Computed values

Crystal; Symmetry; System; Theory; Remark; Result
ordered In0.5Ga0.5Se; -; isolated sheet, +1.6% in-plane uniaxial strain perpendicular to the shortest lattice vector; PET-OMat-S (machine-learned potential); -; "energy relative to the unstrained structure 1.341 meV per atom; uniaxial stress as force per unit width (positive for tension) 0.790 N/m"
fcc Cu; -; under biaxial strain of +3% in the (110) plane, other dimensions fixed; EAM (force field); -; "energy relative to the unstrained structure 21.82 meV per atom; average in-plane stress (tensile positive) 9.500 GPa"
Ba3HfTi2O9; P4/mmm; strained +6.75% in shear between [100] and [001]; PBE+U; -; "energy relative to the unstrained structure 21.65 meV per atom; shearing stress (τ) 7.480 GPa"
Zr2GeSiO8; I-4; under biaxial strain of +3% in the (110) plane, other dimensions fixed; GGA-PBEsol; -; "energy relative to the unstrained structure 27.14 meV per atom; average in-plane stress (tensile positive) 13.23 GPa"
W2MoTe2SSe3; -; sheet, -0.75% biaxial strain in its plane; Stillinger-Weber (force field); -; "energy relative to the unstrained structure 1.480 meV per atom; average in-plane stress σ2D (+ tensile, − compressive) -0.996 N/m"
BaPbTi2O6; P4/mmm; under biaxial strain of -2.25% in the (001) plane, other dimensions fixed; GGA-PBEsol; -; "energy relative to the unstrained structure 18.85 meV per atom; average in-plane stress (tensile positive) -11.32 GPa"
HgZn3S4; P3m1; +1.5% biaxial strain in the (0001) plane, other dimensions held; Stillinger-Weber (force field); -; "energy relative to the unstrained structure 5.612 meV per atom; average in-plane stress (tensile positive) 2.834 GPa"
W2Mo; Fmmm; -0.75% strain applied along the [010] axis; EAM (force field); -; "energy relative to the unstrained structure 1.049 meV per atom; uniaxial tensile stress (negative in compression) -2.823 GPa"
SbI3Cl8; P-1; +0.5% strain applied along the [100] axis; MACE-MPA-0+D3(BJ) (machine-learned potential); -; "energy relative to the unstrained structure 0.035 meV per atom; uniaxial tensile stress (negative in compression) 0.071 GPa"
LaP5; P2_1/m; biaxial ε∥ = +0.75%, (001) plane; GGA-PBEsol; doubtful: this method may have relaxed the cell to another structure than the given one; "energy relative to the unstrained structure 0.972 meV per atom; average in-plane stress (tensile positive) 1.073 GPa"
ordered In0.5Al0.5P; P-4m2; +1% strain applied along the [001] axis; GGA-PBEsol; -; "energy relative to the unstrained structure 0.471 meV per atom; uniaxial tensile stress (negative in compression) 0.680 GPa"
ordered AlP0.5As0.5; R3m; -3% strain applied along the [0001] axis; r²SCAN; -; "energy relative to the unstrained structure 9.361 meV per atom; uniaxial tensile stress (negative in compression) -4.535 GPa"